A (100) film of Ba2MgF6 (about 8 Å thick (on the ordered crystal's own axes), with Br for the outermost F) was studied in HISS, where its theoretical E_gap equals 5.97 eV. Within DFT-PBEsol, the (100) surface plane of PtLa3Te2 [I4/mmm] (6.7 Å thick layer) is found to have a work function φ of 2.99 eV. A slab cut parallel to the (010) plane of Zn2AuPd6 (~11 Å thick ({001} of the parent tetragonal lattice), outermost Pd replaced by Pt) was studied in HISS, where its work function φ equals 5.69 eV. Within DFT (r2SCAN), molybdenum diphosphide (MoP2) [Cmc2_1] is found to have a N(E) within ~0.4 eV of E_F of 0.158 states/eV per atom.